Calculated properties

H/Si(100)-(2×1) at one H per dimer atom, reaction Si-H* + HfCp2Cl2 → Si-Hf(C5H5)Cl2* + CpH (HfCp2Cl2 = dichlorobis(cyclopentadienyl)hafnium), 1.18 nm² cell by HSE06-D3(BJ)//r²SCAN+rVV10 (remark: r2SCAN+rVV10 missed its lab check on barriers) -> energy barrier with respect to the adsorbed state 2.10 eV, apparent activation energy relative to the separated reactants 1.35 eV
α-cristobalite SiO2(101) with 4.9 single silanols per nm², reaction O-SiMe3* + [AlMe2(OiPr)]2 → O-Al2Me3(OiPr)2* + SiMe4 (inhibitor's displacement; following O-H* + SiMe3(NMe2) → O-SiMe3* + HNMe2; the grafted Si is bonded to one O of the surface), 1.63 nm² cell by HSE06-D3(BJ)//r²SCAN+rVV10 (remark: not checked against measurements) -> activation energy with respect to the adsorbed reactant 3.06 eV, TS energy vs. separated reactants 2.04 eV, E$_{b}$,rev referenced to the adsorbed products 3.40 eV, overall activation energy, largest rise from any state to a later one, with desorption included 3.06 eV
clean α-Al$_{2}$O$_{3}$(0001) surface, etch step (*Cl)2(*O)3AlCl → the surface without it + AlCl3(g) (AlCl3 leaving; once the site has reacted with 3 HCl), 1.37 nm² cell by RPBE//r²SCAN+rVV10 (remark: not checked against measurements; the products lie above the transition state; the saddle covers only part of the step) -> E$_{a}$ 2.29 eV, overall energy barrier, desorption included (largest energy rise from any state to any later state) 4.36 eV
otherwise hydrogen-terminated Ge(110) surface, reaction B2H6(g) → BH3* + BH3(g) (dissociative adsorption) at two bonded surface atoms (bare Ge and bare Ge), 1.36 nm² cell by r²SCAN+rVV10 (remark: this method missed its lab check on barriers; the products lie above the transition state; the saddle covers only part of the step) -> activation energy with respect to the adsorbed reactant 0.45 eV, TS energy vs. separated reactants 0.16 eV, overall activation energy, largest rise from any state to a later one, with desorption included 1.33 eV
amorphous Si3N4 with 4.3 NH2 and 4.3 NH per nm², reaction N-H* + HfI4 → N-HfI3* + HI, 1.16 nm² cell by optB88-vdW//r²SCAN+rVV10 (remark: r2SCAN+rVV10 missed its lab check on barriers; includes a surface proton's move; its edge-sharing tetrahedra may be unusually reactive; one patch of a glass that a learned potential made; the slab has a lower form) -> energy barrier with respect to the adsorbed state 0.95 eV
Si0.5Ge0.5(100)-(2×1), with one H on each dimer atom, etch step (*Ge)2(*GeH)Si(OH) + H2O(g) → (*Ge)(*GeH)Si(OH)2 + *GeH (H2O breaking the Si-Ge back bond), at the Si that starts bonded to O at 1.66, Ge at 2.39, Ge at 2.39 and Ge at 2.46 Å, whose 2.39 Å bond breaks, 1.22 nm² cell by HSE06-D3(BJ)//r²SCAN+rVV10 with a ωB97M-V cluster correction (remark: r2SCAN+rVV10 missed its lab check on barriers; one random arrangement of the alloy) -> reaction barrier measured from the adsorbed initial state 1.49 eV, E$_{TS}$ (relative to separated reactants) 1.01 eV, E$_{a}$ (reverse) 1.36 eV
clean Mo(110), reaction SiPh(OMe)3 → C9H13O3Si* + H* (by C-H scission; SiPh(OMe)3 = trimethoxy(phenyl)silane), 1.12 nm² cell by rev-vdW-DF2//r²SCAN+rVV10 (remark: r2SCAN+rVV10 missed its lab check on barriers; crowded by its periodic images) -> energy barrier with respect to the adsorbed state 0.81 eV, apparent activation energy relative to the separated reactants -3.17 eV
AlN(10-10), with one NH2 on each top Al and one H on each top N, reaction N-AlMe(OiPr)* + N → N-Al(OiPr)(CH2)* + NH (hydrogen abstraction by a radical; following N-H* + AlMe2(OiPr) → N-AlMe(OiPr)* + CH4; the grafted Al is bonded to one N and one NH2 of the surface), 0.93 nm² cell by HSE06-D3(BJ)//r²SCAN+rVV10 (remark: not checked against measurements) -> ΔE‡ relative to the adsorbed reactants 0.80 eV, energy of the transition state with respect to the infinitely separated reactants 0.67 eV, reverse activation barrier E$_{a}$,r with respect to the adsorbed products 0.15 eV, overall activation energy (maximum energy increase from any state to any later state, including desorption) 0.82 eV